Computed values

Formula & System & Functional & Remark & Result \\
\hline
the reaction MoCl4* → MoCl3* + Cl* on Mo(110) precovered with 23.2 B per nm² & 1.12 nm² cell & harmonic transition-state theory on optB88-vdW//rev-vdW-DF2 & the same calculation in rev-vdW-DF2 missed its lab check on clean surfaces' barriers; an adsorbed state may be short-lived; the barrier may be too low, as DFT didn't follow the whole path; may be too fast, as any rise to the separated fragments isn't counted & base-10 logarithm of the forward reaction rate constant in s⁻¹ at 200 °C 5.2; base-10 logarithm of the forward reaction rate constant in s⁻¹ at 300 °C 6.7; base-10 logarithm of the forward reaction rate constant in s⁻¹ at 400 °C 7.6 \\
reaction Ru(EtCp)2* → Ru(cyclo[C(CHCH3)CHCHCHCH])(EtCp)* + H* on Ru(0001) & - & harmonic transition-state theory on r²SCAN+rVV10//rev-vdW-DF2 & the same calculation in rev-vdW-DF2 missed its lab check on barriers & base-10 logarithm of the forward reaction rate constant in s⁻¹ at 200 °C 10.2; base-10 logarithm of the forward reaction rate constant in s⁻¹ at 300 °C 10.8; base-10 logarithm of the forward reaction rate constant in s⁻¹ at 400 °C 11.1; log10 of the backward rate constant in site⁻¹ s⁻¹ at 300 °C and unit coverages -9.3; log₁₀ of the surface reaction probability per collision from the gas phase at 300 °C 0.0 \\